{"formula": "amorphous InZnO_x (In/Zn = 5/1)", "case": "In atom (bonded to 4 O at 2.03 to 2.11 Å), pristine, quenched model 6", "xc": "HSE06 on r2SCAN geometries", "remark": "such values missed their lab check, which had only other elements; a learned potential made the glass", "quadrupole coupling constant C_Q of ¹¹⁵In [MHz]": 216}
{"formula": "hydroxylated monoclinic HfO2(-111), with 2.3 terminal OH, 2.3 bridging OH and 2.3 H2O per nm²", "case": "N atom (in C12H33HfN4; bonded to 2 C and Hf, and to Hf of the surface) of reacted Hf(NEtMe)4 (turned into C12H33HfN4 (with H from the slab, on Hf and O)), coverage 0.76 per nm²", "xc": "HSE06 ΔSCF on r2SCAN+rVV10 geometries", "remark": "not checked against measurements; other products may be lower", "ΔBE(N 1s) relative to N bonded to 2 C and 1 Hf in Hf(NEtMe)4(g) [eV]": -0.12}
{"formula": "Rh_i in amorphous GeS2", "case": "q = +2, average of the lowest-energy sites of the cells", "xc": "r²SCAN", "remark": "this method missed its lab check; a learned potential made the glass; the guest binds to a flaw of the glass in some cells; an electronic state is unsure; charge or spin leaves the guest in some cells", "minimum interatomic distance to Rh [Å]": 2.31}
{"formula": "OZn", "sg": "P63mc, no. 186", "case": "wurtzite, equibiaxial tensile strain in the (0001) plane, out-of-plane stress relaxed", "xc": "PBEsol", "average in-plane true stress at 6.8% biaxial strain [GPa]": 10.2, "average in-plane true stress at 7% biaxial strain [GPa]": 9.76, "average in-plane true stress at 8% biaxial strain [GPa]": 4.35}
{"formula": "dicobalt hexacarbonyl tert-butylacetylene adsorbed on a free monolayer of WS2", "case": "undissociated, 0.72 molecules/nm²", "xc": "r2SCAN+rVV10", "d_min(H_ads···S_surf), nonbonded [Å]": 2.61, "largest change in cobalt-carbon bond length on adsorption [Å]": -0.012, "largest Co-Co bond length change upon adsorption [Å]": 0.012}
{"formula": "amorphous GaZnO_x (Ga/Zn = 2/1)", "case": "O atom (bonded to 2 Ga and 1 Zn; 3.21 Å from the defect) at an O vacancy (charge 0; the missing O was bonded to 2 Ga and 1 Zn; nearest metals Ga at 1.4 Å, Ga at 1.7 Å, Zn at 2.3 Å, Ga at 3.1 Å and Ga at 3.1 Å)", "xc": "HSE06 on r2SCAN geometries", "remark": "such values missed their lab check; a learned potential made the glass", "nuclear quadrupole coupling constant C_Q of ¹⁷O [MHz]": 5.32}
{"formula": "the reaction HCOOH* → CHOH* + O* on Ir(111) precovered with 1.9 (MeCp) per nm²", "case": "1.61 nm² cell", "xc": "RPBE//rev-vdW-DF2", "remark": "the reactant is unbound in this method, so this means little", "forward barrier E_a,fwd, referenced to the adsorbed reactant [eV]": 0.93}
{"formula": "Si(111) slab with every first-layer Si terminated by a single OH", "case": "C atom (in C3H9Si; bonded to 3 H and Si; one of 3 alike) of the adsorbed product of the step O-H* + SiMe3(NMe2) → O-SiMe3* + HNMe2, surface coverage 0.87 nm⁻²", "xc": "r2SCAN ΔSCF on r2SCAN+rVV10 geometries", "remark": "not checked against measurements; an idealized termination; the product may have lower forms", "C 1s core-level shift in the initial-state approximation, referenced to C bonded to 3 H and Si in gaseous Me3SiNMe2 [eV]": 0.01}
{"formula": "TiCpCl3 adsorbed on Si-terminated C54-TiSi2(111) precovered with 3.3 (Cp) per nm²", "case": "slab area 1.82 × 10⁻¹⁴ cm² per cell", "xc": "RPBE//rev-vdW-DF2", "remark": "the same calculation in rev-vdW-DF2 missed its lab check on clean surfaces; the clean surface's cell may differ in width", "change in E_ads with respect to the pristine surface (positive = less strongly bound) [eV]": 0.45}
{"formula": "a regular As-As bond near the interface of Al2O3 on As-terminated In0.5Ga0.5As(001)", "case": "1.2 Å into the In0.5Ga0.5As from interface 2, the lower As-terminated (001) face of In0.5Ga0.5As against Al2O3, total charge 0, reaction: among the atoms of As-As + HF, a step that breaks As-H, As-As and Al-F and forms As-As, As-H, Al-O, Al-F, O-Al and Al-F", "xc": "HSE06", "remark": "one path at one site in one model; not checked against measurements", "reaction energy, ΔE [eV]": -0.96}
{"formula": "product complex of the gas-phase silylation MoHCp(CO)3 + SiH4 → MoH(SiH3)(CO)3 + CpH", "case": "singlet state", "xc": "PW6B95-D3(BJ)//ωB97X-D3(BJ)", "remark": "not checked against measurements", "enthalpy change from the free reactants at 298 K [kJ mol⁻¹]": 62.7}
{"formula": "clean, dimerized Si0.5Ge0.5(100) with p(2x2) dimer buckling", "case": "surface Ge atom (bonded to 3 Si, and to Hf of the adsorbate; 0.2 Å below the adsorbate-free surface's top heavy atom) beside reacted HfCp(NMe2)3 (split into C9H17HfN2 (on Ge) and C2H6N (on Si)), surface coverage 0.82 nm⁻²", "xc": "r2SCAN ΔSCF on r2SCAN+rVV10 geometries", "remark": "its lab check passed, but had no case like this; one random arrangement of the alloy; a 3p hole stands in for the 3d one; other products may be lower", "Ge 3d5/2 core-level binding energy (CLBE, from the surface's pre-adsorption vacuum level, aligned to one measured peak) [eV]": 33.52, "Ge 3d5/2 binding energy shift relative to the substrate peak [eV]": -0.40, "Ge 3d5/2 CLS in the initial-state approximation, relative to the substrate peak [eV]": -0.41, "relaxation contribution to the Ge 3d5/2 chemical shift with respect to the substrate peak [eV]": 0.01}